Compound, Symmetry, Case, Functional, Result
Ga6PN5, "P31m, #157", +0.5% (0001) biaxial strain, DFT (PBEsol), lattice constant a 5.729 Å; unit-cell parameter c 5.352 Å; volumetric mass density 5.668 g/cm3; average nearest-neighbor distance ⟨dNN⟩ 1.986 Å; minimum distance from P to its nearest neighbors 2.275 Å; distance from phosphorus to the furthest atom in its first coordination sphere 2.298 Å
Ni2InBi, "Pmm2, #25", under an applied pressure of 4 GPa, r2SCAN meta-GGA, electronic density of states near the Fermi level (within about 0.2 eV) 0.400 states/eV per atom; Fermi velocity averaged over the Fermi surface 5.554 10⁵ m/s
w-BN, "P63mc, #186", -, PW91, minimum optical phonon frequency ω_min at the Γ point (imaginary modes negative) 478.4 cm⁻¹
Lu2CH2, "I-4m2, #119", -, mBJ, electron band mass 1.62 m_0